DFT results

According to PBEsol, NaAgF₂ (P2₁/m, No. 11) (+1% [100] uniaxial strain) has a lowest optical phonon at the zone centre (negative if imaginary) of 58.44 cm⁻¹.
According to HSEsol, Al3B2P3As2 (R3m) (-1.5% biaxial strain in the (0001) plane) has a calculated band gap of 0.65 eV.